With MACE-MPA-0 (machine-learned potential), we obtain for ordered In0.75Ga0.25As (Pmm2, No. 25) an elastic Debye temperature of 226.2 K.

With HSE06@PBE, we obtain for In4Al4P4Sb3As (R3m) a computed band gap of 0.79 eV.

Calculations on IrNiGeSi (Pmn21) (+1.5% shear strain between [010] and [001]) with PBE yield a density of states within about 0.2 eV of the Fermi level of 0.184 states/eV per atom.

With PBEsol, we obtain for WMoCuAl5 (P4/mmm, No. 123) (ε_biax = +0.8% in the (001) plane) (remark: doubtful) a density of states within about 0.2 eV of the Fermi level of 0.133 states/eV per atom.

With RPBE, we obtain for Pb2ScTaO6 (Amm2, No. 38) a formation energy of -2.29 eV/atom.

Calculations on NaAuSe (P4/nmm, No. 129) with PBE yield a lowest optical phonon at the zone centre (negative if imaginary) of -85.51 cm⁻¹.

With SevenNet-0+D3(BJ) (machine-learned potential), we obtain for ordered Hf0.5Zr0.5O2 (P-4m2, No. 115) (+2.25% shear deformation between [110] and [001]) an energy relative to the unstrained cell of 0.229 meV/atom and a shear stress of 0.330 GPa.

With r2SCAN, we obtain for CrCuTe2 (P4/mmm, No. 123) a spin polarisation near the Fermi level of 35.76 % and a largest spin moment on one atom of 3.586 μB.